First-principles data

compound & symmetry & method & remark & alloy formation enthalpy from the C2/m parent compounds Sr2Nb2O7 and Sr2Ta2O7 [meV/atom] \\
\hline
Sr2TaNbO7 & Cm & AM05 & doubtful: it includes the strain energy of another functional's geometry & 0.044 \\